First-principles data

With one-shot HSE06 on r2SCAN+rVV10 orbitals and geometries, we obtain for a free-standing (010) slab of polar orthorhombic (Pca21) ZrO$_2$ with 2 cation layers (polar axis [001], no adsorbates) (remark: not checked against measurements; it may have no barrier to the lower form; only metastable; the k-mesh can miss a band edge) an electron affinity χ (two-surface average) of 2.92 eV.

With r2SCAN+rVV10, we obtain for a free-standing rutile (P42/mnm) SnO$_2$(110) slab with 4 cation layers (2×1 in-plane cell, 2 excess O bonded as peroxide on each of the two surfaces per 43 Å²) (remark: not checked against measurements; the k-mesh can miss a band edge) an E$_{vac}$ − E$_{CBM}$(bulk) averaged over both faces of 6.76 eV.